DFT results

At the DFT-r2SCAN level, tetragonal CuPd15Zn4 (space group P4/mmm, tetragonal) shows an average Bader charge of Pd of -0.18 e, an average Bader charge of Cu of 0.32 e and an average Bader charge of Zn of 0.58 e.